We ran SCAN+rVV10 on a neutral vacant Ca site in cubic AgAuCaY (#216) (32-atom cell) and found that its density of states within about 0.4 eV of the Fermi level is 0.648 states/eV per atom. When monoclinic Ag2Li7Mg5Ni4 (#8) is calculated with GGA-PBEsol, the density of states within about 0.4 eV of the Fermi level is 0.417 states/eV per atom and the energy of mixing from Mg6Ni2Ag and Li6Ni2Ag in the P-3m1 structure is -21.44 meV/atom. When tetragonal CoTi2Zn (#123) is calculated with GGA-PBEsol, the density of states within about 0.4 eV of the Fermi level is 1.049 states/eV per atom. We ran mBEEF on a neutral Te vacancy (site 1 of 4) in In4GaTe4Se (Imm2) (30-atom cell) and found that its density of states within about 0.4 eV of the Fermi level is 0.379 states/eV per atom. When tetragonal CoHfInRh (#119) is calculated with GGA-PBEsol, the density of states within about 0.4 eV of the Fermi level is 0.565 states/eV per atom and the largest spin moment on one atom is 0.992 μB. When cubic Ni6SnY12 (#204) is calculated with r²SCAN, the density of states within about 0.4 eV of the Fermi level is 0.794 states/eV per atom. When neutral B on the Ni site in trigonal BGaLaNi3 (#162) (36-atom cell) is calculated with GGA-PBEsol, the density of states within about 0.4 eV of the Fermi level is 0.636 states/eV per atom. When monoclinic C6Nb2Sc3Ta (#12) is calculated with HSE, the density of states within about 0.4 eV of the Fermi level is 0.110 states/eV per atom. We ran r²SCAN on Co replacing Rh in A15 Nb3Rh (1 in 8) and found that its density of states within about 0.4 eV of the Fermi level is 0.836 states/eV per atom. When Zr replacing Au in B11 AuTi (#129) (12.5% Zr) is calculated with HSE, the density of states within about 0.4 eV of the Fermi level is 0.533 states/eV per atom. When orthorhombic SbZr (#63) is calculated with HISS, the density of states within about 0.4 eV of the Fermi level is 0.442 states/eV per atom. When MgPt2Al (I4/mmm) is calculated with optB88-vdW, the density of states within about 0.4 eV of the Fermi level is 0.301 states/eV per atom. We ran LDA on gamma-AlTi and found that its density of states within about 0.4 eV of the Fermi level is 0.922 states/eV per atom. We ran GGA-PBEsol on Ca2MnNi3As4 (C222) and found that its density of states within about 0.4 eV of the Fermi level is 0.512 states/eV per atom, its spin polarisation near the Fermi level is 3.75 % and its largest spin moment on one atom is 3.176 μB. When Ta substituting for Fe in bcc Fe (Im-3m) (1 in 32) is calculated with LDA, the density of states within about 0.4 eV of the Fermi level is 0.961 states/eV per atom, the spin polarisation near the Fermi level is 23.09 %, the net spin moment of the cell is 66.91 μB and the largest spin moment on one atom is 2.348 μB. We ran WC on Rh4ZnGe2 (P4/mmm) and found that its density of states within about 0.4 eV of the Fermi level is 0.370 states/eV per atom. When a neutral vacant Ag site in orthorhombic AgPd2Sr5 (#69) (32-atom cell) is calculated with GGA-PBEsol (remark: doubtful: it relaxed to a cell whose proportions differ from the given one's by over 8%), the density of states within about 0.4 eV of the Fermi level is 0.620 states/eV per atom. We ran r²SCAN on tetragonal Ga2Pd9Ta (#123) and found that its density of states within about 0.4 eV of the Fermi level is 0.428 states/eV per atom. When orthorhombic Al12NiRu (#38) is calculated with LDA, the density of states within about 0.4 eV of the Fermi level is 0.410 states/eV per atom. When a neutral vacant La site (next to 3 Pd and 4 Pt) in orthorhombic La4Pd3Pt (#25) (32-atom cell) is calculated with r²SCAN, the density of states within about 0.4 eV of the Fermi level is 0.710 states/eV per atom. We ran GGA-PBEsol on a neutral Ca self-interstitial in tetragonal CaLa4Se5 (#87) (30-atom cell) and found that its density of states within about 0.4 eV of the Fermi level is 0.540 states/eV per atom. We ran TM on Fe2P-type GePd2 and found that its density of states within about 0.4 eV of the Fermi level is 0.243 states/eV per atom. When Sb replacing Nb (5-fold site) in orthorhombic BaNb4O6 (#65) (1 in 12) is calculated with r²SCAN, the density of states within about 0.4 eV of the Fermi level is 0.242 states/eV per atom. We ran MS-B86bl on a neutral S self-interstitial in trigonal S2SeY3 (#164) (24-atom cell) and found that its density of states within about 0.4 eV of the Fermi level is 0.408 states/eV per atom. We ran GGA-PBEsol on Cu replacing Pt in tetragonal Pt2Sn (#139) (1 in 16) and found that its density of states within about 0.4 eV of the Fermi level is 0.357 states/eV per atom. When neutral Zr on the Ru site in tetragonal Ge2RuZr2 (#127) (30-atom cell) is calculated with r²SCAN+rVV10, the density of states within about 0.4 eV of the Fermi level is 0.484 states/eV per atom. We ran GGA-PBEsol on monoclinic C2Nb3 (#12) and found that its density of states within about 0.4 eV of the Fermi level is 0.416 states/eV per atom. We ran HSE03 on tetragonal Al3IrRh2 (#123) and found that its density of states within about 0.4 eV of the Fermi level is 0.228 states/eV per atom. We ran GGA-PBEsol on Fe replacing Cu (next to 8 Cu and 4 Rh) in tetragonal Cu6NiRh (#123) (1 in 24) and found that its density of states within about 0.4 eV of the Fermi level is 0.748 states/eV per atom, its spin polarisation near the Fermi level is -5.96 %, its net spin moment of the cell is 4.298 μB and its largest spin moment on one atom is 2.948 μB. We ran vdW-DF-cx on tetragonal Ni3RhSb4Sr2 (#115) and found that its density of states within about 0.4 eV of the Fermi level is 0.643 states/eV per atom. We ran GGA-PBEsol on Sn replacing Ir in cubic FeIr3 (#221) (1 in 24) (remark: doubtful) and found that its density of states within about 0.4 eV of the Fermi level is 1.091 states/eV per atom, its spin polarisation near the Fermi level is -1.51 %, its net spin moment of the cell is 0.159 μB and its largest spin moment on one atom is 2.372 μB. When a neutral vacant Se site (next to 3 Mn and 1 V) in monoclinic MnSe3V (#6) (30-atom cell) is calculated with rVV10 (remark: doubtful: the cells may be in different spin or electronic states, so their differences needn't come from the stated change), the density of states within about 0.4 eV of the Fermi level is 0.631 states/eV per atom, the spin polarisation near the Fermi level is 3.41 % and the net spin moment of the cell is 0.750 μB.